DFT results

When the neutral Sn vacancy in ordered Sn0.125Ge0.625Si0.25 (Pmm2) (32-atom supercell, referenced to the pure elements) is calculated with DFT (PBEsol), the defect formation energy is 2.5 eV.

We ran DFT (r2SCAN) on Ga2MgSrBaAs4 (Cm) and found that its volume is 25 Å³/atom.

We ran HSE12 on an I-for-At substitution in LaK2O6At (Fm-3m) (1 out of 4) and found that its calculated gap between filled and empty levels is 2.817 eV.

We ran PET-MAD-S 1.6 (machine-learned potential) on AlZr4C2Sb (P-6m2) and found that its shear modulus (Hill average) is 89.03 GPa, its Young's modulus (Hill average) is 215.8 GPa, its elastic constant C11 is 237.5 GPa, its elastic constant C12 is 62.59 GPa, its elastic constant C13 is 72.63 GPa and its elastic constant C33 is 231.8 GPa.